Calculated properties

formula  symmetry  system  theory  calculated band gap [eV]  experiment
NiAs-type MgO  P63/mmc  -  r2SCAN0  7.56  MgO (magnesia, Fm-3m): band gap 7.8 eV
Au3VTe4  P-43m  -  rev-vdW-DF2  0.51  -
Hf2ZrTiS8  Pm  -  rVV10  0.45  -
CaC2N2Se2  C2/c  +3.6% strain along [010], no Poisson relaxation  optPBE-vdW  2.94  -
Y2NiAg  Amm2  -  AM05  0.00  -
KAgZnS2  P2/c  on the lattice of KAgCdS2  DD-RSH-CAM  3.81  -
GeSbTe3  R3m  -  hybrid DFT (HSE06)  0.00  -
RbLiBr2  Immm  3 GPa  DD-RSH-CAM  7.38  -
MgCdZn  Imma  -  DFT-PBEsol  0.00  -
LaPt4Zn  Cmmm  -  hybrid DFT (HSE06)  0.00  -
ThCr2Si2-type SrCo2Si2  I4/mmm  -  DFT (LDA)  0.00  -
PdNiSn4  P4/mmm  fixed PdAuSn4 cell  HISS+SOC  0.00  -